Computed values

According to MACE-MPA-0 (machine-learned potential), rhombohedral Ba2LaTaO6 (R-3) (-0.75% uniaxial strain along [1-100]) has an energy relative to the unstrained structure of -0.569 meV per atom and a stress along the uniaxial loading direction (positive for tension) of 0.038 GPa.
According to Stillinger-Weber (force field), Hg3Zn5S6Se2 (P3m1) (-1.6% biaxial strain in the (0001) plane) has an energy relative to the unstrained structure of 4.038 meV per atom and a mean in-plane normal stress in the tension-positive convention of -1.750 GPa.
At the r²SCAN level, trigonal HgMg2S2Te (P3m1) (+0.5% uniaxial strain along [0001]) shows an energy relative to the unstrained structure of 0.141 meV per atom and a stress along the uniaxial loading direction (positive for tension) of 0.316 GPa.
According to MEAM (force field), MnFe2Ni8 (C2/m) (+2.4% uniaxial strain along [100]) has an energy relative to the unstrained structure of 3.426 meV per atom and a stress along the uniaxial loading direction (positive for tension) of 3.957 GPa.
According to LDA, rhombohedral CuGaSi2O6 (R3) (-1% biaxial strain in the (0001) plane) has an energy relative to the unstrained structure of 3.173 meV per atom and a mean in-plane normal stress in the tension-positive convention of -5.504 GPa.
According to MACE-MPA-0 (machine-learned potential), trigonal RhCo5Ni4 (P3m1) (-2.25% biaxial strain in the (0001) plane, other dimensions held) has an energy relative to the unstrained structure of 19.80 meV per atom and a mean in-plane normal stress in the tension-positive convention of -13.32 GPa.
According to HSE, tetragonal CaFe2Si2 (I4/mmm) (-2% uniaxial strain along [001]) (remark: doubtful) has an energy relative to the unstrained structure of 2.602 meV per atom and a stress along the uniaxial loading direction (positive for tension) of -2.811 GPa.
According to GGA-PBEsol, tetragonal In3Ga2As3Sb2 (I-4m2) (-1.6% uniaxial strain along [100]) has an energy relative to the unstrained structure of 1.742 meV per atom and a stress along the uniaxial loading direction (positive for tension) of -1.223 GPa.
At the PET-MAD-S 1.6 (machine-learned potential) level, cubic Ti3Sn (Pm-3m) (+2.25% shear strain between [110] and [001]) shows an energy relative to the unstrained structure of 1.711 meV per atom and a stress in shear of 1.407 GPa.
At the PET-OMat-S (machine-learned potential) level, orthorhombic PtNi7 (Cmmm) (+1.6% biaxial strain in the (001) plane) shows an energy relative to the unstrained structure of 4.133 meV per atom and a mean in-plane normal stress in the tension-positive convention of 3.441 GPa.
At the r²SCAN level, monoclinic InAlPSb (P2_1/m) (+2% biaxial strain in the (001) plane) (remark: doubtful) shows an energy relative to the unstrained structure of 4.386 meV per atom.
According to HSE, tetragonal TiNbN2 (P4/mmm) (-0.8% biaxial strain in the (001) plane) (remark: doubtful) has an energy relative to the unstrained structure of 3.730 meV per atom.